Computed values

formula & symmetry & theory & strain at the best simple match to MgAl2O4(001) that keeps its symmetry [%] \\
\hline
Ni3Pd & I4/mmm & r²SCAN & 12 \\